{"formula": "LuCuOTe", "sg": "P4/nmm, tetragonal", "xc": "r2SCAN+D3(BJ)-ATM", "formation energy [eV per atom]": -1.97}
{"formula": "ordered CsCuTe0.75Se0.25", "sg": "Cm, monoclinic", "case": "uniaxially strained by -4.5% along [100]", "xc": "HSE06", "calculated smallest direct gap [eV]": 2.538}
{"formula": "intermetallic BaMgAu2Ga", "sg": "I-4m2, tetragonal", "xc": "r2SCAN+D3(BJ)-ATM+SOC", "volume [Å³ per atom]": 23.4}
{"formula": "ZrGe2S5Te", "sg": "Cm, monoclinic", "xc": "LDA", "volume [Å³ per atom]": 21.5}
{"formula": "calcium gallium oxide (Ca3Ga2O6)", "sg": "I4/mmm, tetragonal", "case": "at 9 gigapascals", "xc": "r²SCAN", "change in volume [%]": -5.526}
{"formula": "ordered NaAl0.5Ga0.5Te2", "sg": "I-42m, tetragonal", "xc": "vdW-DF-C09", "volume [Å³ per atom]": 27.8}
{"formula": "erbium oxyfluoride", "sg": "P4/nmm, tetragonal", "xc": "PBEsol", "volume [Å³ per atom]": 11.3}
{"formula": "intermetallic NiAu2In", "sg": "P4/mmm, tetragonal", "xc": "LDA", "density of states within about 0.2 eV of the Fermi level [states/eV per atom]": 0.554, "mean Fermi velocity [10⁵ m/s]": 5.339}